First-principles data

Crystal  Space group  System  Method  Mean distance to the closest neighbouring atom [angstrom]  Thickness between the outermost atoms [angstrom]  Mean spacing of neighbouring layers [angstrom]
PbCdTe2  R3m  sheet, 2 layers  PBE+D3(BJ)  2.886  13.75  8.381